Task: estimate the DD-r²SCANH result for tetragonal F5Fr2NbO (space group I4mm) (under uniaxial strain of -4.5% in the [100] direction).
Answer: calculated smallest direct gap 9.160 eV

Q: What does DFT-HSE06 give for triclinic Ba2LaO6Ru (space group P-1) (+1% biaxial strain parallel to (100), zero out-of-plane strain) (remark: not the ground state)?
A: The lowest optical phonon at the zone centre (negative if imaginary) is 49.83 cm⁻¹.